Q: What does PBE0-D3(BJ)//ωB97X-D3(BJ) give for ion-pair production in the gas phase (e + HNiPr$_2$ → (CH$_3$)$_2$CHNHC(CH$_3$)$_2$⁺ + H⁻ + e) (parent molecule: diisopropylamine) (remark: not checked against measurements)?
A: The thermodynamic threshold energy at 0 K is 7.87 eV.

Q: What does r2SCAN-D4//ωB97X-D3(BJ) give for the gas-phase dissociative ionization e⁻ + Si(O)HMe → SiHMe + O⁺ + 2 e⁻ (remark: not checked against measurements)?
A: The thermodynamic threshold energy at 0 K is 20.32 eV.

Q: What does ωB97M-V//ωB97X-D3(BJ) give for the EI fragmentation LaBr$_2$(NH$_2$) + e⁻ → [NH$_2$]⁺ + LaBr$_2$ + 2e⁻ (gas phase) (remark: not checked against measurements)?
A: The thermodynamic threshold energy at 0 K is 15.46 eV.

Task: estimate the PBE0-D3(BJ)//ωB97X-D3(BJ) result for dissociative ionization of gaseous AlHF into AlF + H⁺ + 2 e⁻ by electron impact (remark: not checked against measurements).
Answer: thermodynamic threshold energy at 0 K 15.08 eV

Task: estimate the CCSD(T)//ωB97X-D3(BJ) result for the gas-phase dissociative electron attachment e⁻ + nOctSH → CH3CH2CH2CH2CH2CH2CH2CH2S + H⁻ (parent molecule: 1-octanethiol) (remark: not checked against measurements).
Answer: thermodynamic threshold energy at 0 K 2.94 eV

Task: estimate the ωB97M-V//ωB97X-D3(BJ) result for the gas-phase dissociative ionization e⁻ + Ru(Me-amd)2 → Ru(Me-amd)⁺ + Me-amd + 2 e⁻ (Me-amd: N,N'-dimethylacetamidinato) (remark: not checked against measurements).
Answer: thermodynamic threshold energy at 0 K 10.17 eV

Q: What does B2GP-PLYP-D3(BJ)//ωB97X-D3(BJ) give for the gas-phase dissociative electron attachment e⁻ + AsCl2(OtBu) → AsCl(OtBu) + Cl⁻ (remark: not checked against measurements)?
A: The thermodynamic threshold energy at 0 K is -0.24 eV.

Task: estimate the PBE0-D3(BJ)//ωB97X-D3(BJ) result for the gas-phase dissociative electron attachment e⁻ + PO(OMe)2 → PO(OMe) + OCH3⁻ (remark: not checked against measurements).
Answer: thermodynamic threshold energy at 0 K 0.51 eV